First-principles data

crystal & symmetry & functional & result \\
\hline
Ni$_2$MoO$_5$ (nickel molybdenum oxide) & I4$_1$/amd & r²SCAN+U & mean atomic volume 12.7 A^3/atom \\
LiBeN (lithium beryllium nitride) & Pnma & r²SCAN & volumetric mass density 1.92 g/cm^3; decomposition energy (negative if stable) 38 meV per atom; cohesive energy E$_c$ 4.35 eV/atom \\
rhombohedral BaBiNiRuO₆ & R3, No. 146 & r²SCAN & formation energy -1.62 eV/atom \\
NaAg$_3$F$_4$ (sodium silver fluoride) & Pm$\bar{3}$m & HSE & theoretical bandgap 1.81 eV \\
Rb$_3$Pd$_4$F$_{12}$ (rubidium palladium fluoride) & P4/mmm & GGA-PBEsol & net magnetic moment μ 0.00 μB per atom \\
La$_2$BiH$_3$ (lanthanum bismuth hydride) & P$\bar{3}$m1 & r²SCANh & formation energy -0.91 eV/atom \\
LiGaI3 & P21/m & HSE & theoretical direct band gap 3.34 eV \\
Ba3RhSe5 & P63/mcm & r²SCAN & formation energy -1.64 eV/atom \\
TiVP (titanium vanadium phosphide) & P$\bar{6}$2m & r²SCAN & compression modulus 179 GPa \\
VOF3 & Pmm2 & r²SCAN+D4 & theoretical bandgap 3.35 eV \\
tetragonal RbKIn₂Se₄ & P4/mcc & HSE & theoretical bandgap 2.70 eV \\
Al$_2$O$_3$ (aluminum oxide) & Cmc2$_1$ & r²SCAN+D4 & net magnetic moment μ 0.00 μB per atom \\